Computed values

formula	space group	functional	result
Cu8 Mg3 Zr1	P3m1	r²SCAN	mean Bader charge (Mg) 1.56 e; mean Bader charge (Zr) 1.39 e; mean Bader charge (Cu) -0.76 e
Sr4Ru3O10	Cmce	r²SCAN	mean Bader charge (Sr) 1.62 e; mean Bader charge (Ru) 1.83 e; mean Bader charge (O) -1.19 e
YFe2Al2B	P4/mmm	r²SCAN	mean Bader charge (Y) 1.61 e; mean Bader charge (Fe) -1.03 e; mean Bader charge (Al) 0.65 e; mean Bader charge (B) -0.84 e
ScRhPtIn	I-4m2	r²SCAN	mean Bader charge (Sc) 1.63 e; mean Bader charge (Rh) -0.84 e; mean Bader charge (Pt) -1.33 e; mean Bader charge (In) 0.54 e
Cs1 S5 Sc1 U1	Cmcm	r²SCAN+rVV10	mean Bader charge (Cs) 0.82 e; mean Bader charge (Sc) 1.88 e; mean Bader charge (U) 2.09 e; mean Bader charge (S) -0.96 e
La3Ni2Ga2	Pbcm	r²SCAN	mean Bader charge (La) 1.15 e; mean Bader charge (Ni) -0.82 e; mean Bader charge (Ga) -0.90 e
C₆H₂₄Br₂N₄O₂	P2₁/c	r²SCAN+rVV10	mean Bader charge (C) 0.32 e; mean Bader charge (H) 0.28 e; mean Bader charge (O) -1.26 e; mean Bader charge (N) -1.14 e; mean Bader charge (Br) -0.74 e
RbPt2Te3	R-3m	r²SCAN+rVV10	mean Bader charge (Rb) 0.80 e; mean Bader charge (Pt) -0.47 e; mean Bader charge (Te) 0.05 e
At4 Li2 Zn1	I4̄2m	r²SCAN+rVV10	mean Bader charge (Li) 0.88 e; mean Bader charge (Zn) 0.70 e; mean Bader charge (At) -0.62 e
SrZn2Bi2	P-3m1	r²SCAN+rVV10	mean Bader charge (Sr) 1.39 e; mean Bader charge (Zn) 0.32 e; mean Bader charge (Bi) -1.01 e
Cu1 Ge1 Hf2	P2₁/m	r²SCAN	mean Bader charge (Hf) 1.47 e; mean Bader charge (Cu) -1.37 e; mean Bader charge (Ge) -1.56 e
C2 Hf1 Sc2	R3̄m	r²SCAN	mean Bader charge (Sc) 1.23 e; mean Bader charge (Hf) 2.04 e; mean Bader charge (C) -2.24 e
Ca1 Ni2 O4	Cmcm	r²SCAN+U	mean Bader charge (Ca) 1.57 e; mean Bader charge (Ni) 1.43 e; mean Bader charge (O) -1.11 e
La5Cu2Sb	I4/mcm	r²SCAN	mean Bader charge (La) 0.96 e; mean Bader charge (Cu) -1.47 e; mean Bader charge (Sb) -1.84 e
Er2 Ge2 Mg1	P4/mbm	r²SCAN	mean Bader charge (Er) 1.41 e; mean Bader charge (Mg) 1.06 e; mean Bader charge (Ge) -1.94 e
La2 Pt1 Zn1	P2₁/m	r²SCAN	mean Bader charge (La) 1.33 e; mean Bader charge (Pt) -1.89 e; mean Bader charge (Zn) -0.78 e
Co2 Pd1 Te4	Fd3̄m	r²SCAN	mean Bader charge (Co) 0.12 e; mean Bader charge (Pd) -0.24 e; mean Bader charge (Te) 0.00 e
Bi2 Cl6 Cs3 I3	P3̄m1	r²SCAN+rVV10	mean Bader charge (Cs) 0.88 e; mean Bader charge (Bi) 1.54 e; mean Bader charge (I) -0.62 e; mean Bader charge (Cl) -0.65 e
Ca1 O2	I4/mmm	r²SCAN	mean Bader charge (Ca) 1.61 e; mean Bader charge (O) -0.81 e
Ga6 Rh1 Y1	P4/mmm	r²SCAN	mean Bader charge (Y) 1.66 e; mean Bader charge (Rh) -1.06 e; mean Bader charge (Ga) -0.10 e
SrPd2Si2	P4/nmm	r²SCAN	mean Bader charge (Sr) 1.39 e; mean Bader charge (Pd) -0.94 e; mean Bader charge (Si) 0.24 e
Ca2 Cr1 F6	P4₂/mnm	r²SCAN+U	mean Bader charge (Ca) 1.69 e; mean Bader charge (Cr) 1.62 e; mean Bader charge (F) -0.83 e
CsBePO4	Pnma	r²SCAN	mean Bader charge (Cs) 0.90 e; mean Bader charge (Be) 1.78 e; mean Bader charge (P) 3.91 e; mean Bader charge (O) -1.65 e
Ca1 I8 In2	C2/m	r²SCAN+rVV10	mean Bader charge (Ca) 1.52 e; mean Bader charge (In) 1.15 e; mean Bader charge (I) -0.48 e
LaRhSn2	Cmcm	r²SCAN	mean Bader charge (La) 1.44 e; mean Bader charge (Rh) -1.10 e; mean Bader charge (Sn) -0.17 e
Ge1 Pt1 Zr1	Pnma	r²SCAN	mean Bader charge (Zr) 1.64 e; mean Bader charge (Pt) -1.20 e; mean Bader charge (Ge) -0.44 e
Nb1 Rh5	Cmmm	r²SCAN	mean Bader charge (Nb) 1.52 e; mean Bader charge (Rh) -0.30 e
Ca5Sn2As6	Pbam	r²SCAN+rVV10	mean Bader charge (Ca) 1.43 e; mean Bader charge (Sn) 0.61 e; mean Bader charge (As) -1.40 e
Cs2 Eu1 Sb2 Sr1	P4̄m2	r²SCAN+rVV10	mean Bader charge (Cs) 0.69 e; mean Bader charge (Sr) 1.34 e; mean Bader charge (Eu) 1.21 e; mean Bader charge (Sb) -1.97 e
Al16 Ba2 Pt9	Immm	r²SCAN	mean Bader charge (Ba) 1.20 e; mean Bader charge (Pt) -3.52 e; mean Bader charge (Al) 1.83 e
La5 O1 P4	I4	r²SCAN+rVV10	mean Bader charge (La) 1.69 e; mean Bader charge (P) -1.75 e; mean Bader charge (O) -1.43 e
Ag9 In13 Sr4	P6̄m2	r²SCAN	mean Bader charge (Sr) 1.41 e; mean Bader charge (Ag) -0.68 e; mean Bader charge (In) 0.03 e